{"compound": "bixbyite In2O3", "space_group": "Ia-3", "system": "Mg on In's site next to interstitial F, charge -1, spin 1/2, on the In site with 6 O at a mean 2.18 Å, about C1 symmetry, nucleus: In with 5 O at 2.12 to 2.20 Å and 1 F at 2.13 Å, 3.11 Å from the atom with the most spin", "method": "r2SCAN on HSE06 geometries", "remark": "a lower, rearranged state exists", "quadrupolar coupling constant C_Q of ¹¹⁵In [MHz]": 220, "Voronoi spin population of the atom [electrons]": -0.002}